Crystal	Symmetry	Functional	Real part of the relative permittivity at 633 nm	Imaginary part of the relative permittivity at 633 nm
C2Hf4NZn	R-3m, no. 166	DFT-r2SCAN	5.4	16
cubic indium nitride	-	DFT-r2SCAN	6.2	2.8
Ba3Sn2Ge2	Immm	DFT-r2SCAN	8.9	8.6
HfZn2	P-62m, no. 189	DFT-r2SCAN	4.0	26
ZrTiRu	Cmcm	DFT-r2SCAN	2.0	28
Bi3La2Rh4	Cmce, no. 64	DFT-r2SCAN	2.7	18
Ga3ZnZr2	Fmmm, no. 69	DFT-r2SCAN	6.7	18
EuZn2As2	P-3m1	DFT-r2SCAN	14	4.2
N3OY4	Pm-3m, no. 221	DFT-r2SCAN	0.72	0.52
Ga2Ni8Sb	C2/m, no. 12	DFT-r2SCAN	-7.0	16
SbSc2	P4/nmm, no. 129	DFT-r2SCAN	2.4	12
Ge2Ru3SiZr3	P-62m, no. 189	DFT-r2SCAN	13	26
HfZr5	P6/mmm, no. 191	DFT-r2SCAN	3.9	23
PdPt5Zr2	Pbam, no. 55	DFT-r2SCAN	20	40
Ga2Ge3Yb	Cmc21, no. 36	DFT-r2SCAN	20	15
CaPdZn4	F-43m	DFT-r2SCAN	-8.7	38